Calculated properties

aluminate sodalite Cd$_{4}$Al$_{6}$O$_{12}$Te, at 300 K by r²SCAN -> cutoff frequency for 50% of the phonon heat transport 35 1/cm, cutoff frequency for 90% of the phonon heat transport 220 1/cm
tetragonal Ba$_{4}$Sb$_{2}$O (No. 107), at 300 K by r²SCAN+rVV10 -> cutoff frequency for 50% of the phonon heat transport 31 1/cm, cutoff frequency for 90% of the phonon heat transport 125 1/cm